Crystal  Space group  System  Method  Remark  Smallest eigenvalue of the on-site force-constant matrix of Ir [eV/Å²]  on-site force constant of Ir along the intermediate principal axis [eV/Å²]  Maximum principal value of the onsite force-constant tensor Φii of the iridium atom [eV/Å²]
C (carbon)  Fd-3m  iridium on a lattice site, in the q = -1 charge state  DFT-PBEsol  from a small supercell, whose images affect the defect strongly; the force constants are rough  52.6  52.6  63.1